Computed values

| Formula | Space group | Method | Calculated Eg^dir [eV] |
|---|---|---|---|
| BiSb₃O₈ | C2 | hybrid DFT (HSE06) | 4.00 |